DFT results

Q: What does r2SCAN meta-GGA give for the (001) surface of NpS in Fm-3m (5.4 Å film)?
A: The surface energy γ is 0.59 J/m².

Q: What does DFT (PBEsol) give for a neutral zirconium antisite on the silver site in intermetallic ZrAgZn2 in P4/mmm (supercell size: 32 atoms)?
A: The density of states within about 0.4 eV of the Fermi energy is 0.579 states/eV per atom.

Q: What does mBEEF give for a neutral aluminum antisite on the yttrium site in intermetallic YRhAl5 in P4/mmm (56-atom host supercell, chemical potentials taken from the elemental phases) (remark: doubtful: it includes the strain energy of another functional's geometry)?
A: The energy of formation is 3.12 eV.

Q: What does DFT (PBEsol) give for CsRbPdH4 (cesium rubidium palladium hydride) in I-4m2?
A: The bulk modulus K is 13 GPa.

Q: What does r²SCAN+D3(BJ)-ATM give for ordered W0.75Mo0.25 in P4/mmm?
A: The density of states within about 0.4 eV of the Fermi energy is 0.452 states/eV per atom.

Q: What does SG4 give for intermetallic Zr4CuGa in I422?
A: The mean atomic volume is 19.1 A^3/atom.

Task: estimate the HSE06 hybrid DFT result for the (110) surface of Sr2PtH6 in Cmce (7.7 Å film).
Answer: calculated band gap 2.98 eV

Q: What does HSE06 hybrid DFT give for intermetallic Pt4NiAl2Co3 in Amm2?
A: The E_form is -0.76 eV/atom.